Simulation summary

Within vdW-DF3-opt2, ordered Mg0.5Cd0.5Se (space group P4/mmm) is found to have a cell volume per atom of 22 Å³ per atom.
the cesium zinc fluoride Cs2ZnF5 (space group P4/mmm) was studied in optB88-vdW, where its cell volume per atom equals 21 Å³ per atom.